{"compound": "dolomite-type CaB₂SnO₆", "system": "neutral interstitial H atom, relative to the pure elements, supercell of 40 atoms", "method": "DFT-PBEsol", "formation enthalpy [eV]": 1.69}
{"compound": "rhombohedral Mn₃RuS₆", "space_group": "R3̄", "system": "neutral interstitial H atom, relative to the pure elements, supercell of 30 atoms", "method": "PET-OMat-S (machine-learned potential)", "remark": "not the ground state", "formation enthalpy [eV]": 0.55}